First-principles data

compound & symmetry & lab value & method & mean free-carrier plasma frequency ω_pl [eV] \\
\hline
Sr2IrGa & R3m & - & r2SCAN, from the Fermi surface & 3.34 \\
MgAg5Al2 & Immm & - & r2SCAN, from the Fermi surface & 6.49 \\
RhSi & Pnma & RhSi (phase not stated): plasma energy 1.4 eV (single crystal, unscreened, approximate, optical reflectivity) & r2SCAN, from the Fermi surface & 2.51 \\
Pt3Cu4Zn & Immm & - & r2SCAN, from the Fermi surface & 5.02 \\
Hf2Se & P63/mmc & - & r2SCAN, from the Fermi surface & 2.24 \\
NbMo4 & C2/m & - & r2SCAN, from the Fermi surface & 7.67 \\
La4Cu3Sb8 & I-42m & - & r2SCAN, from the Fermi surface & 4.47 \\
Pd5Te & C2/m & - & r2SCAN+rVV10, from the Fermi surface & 3.50 \\
Sn4As3 & I-43d & - & r2SCAN+rVV10, from the Fermi surface & 3.85 \\
testibiopalladite (PdSbTe) & - & - & r2SCAN+rVV10, from the Fermi surface & 3.76 \\
Y5Si2Bi2 & Cmce & - & r2SCAN+rVV10, from the Fermi surface & 1.86 \\
CaIrSi3 & I4mm & - & r2SCAN, from the Fermi surface & 4.39 \\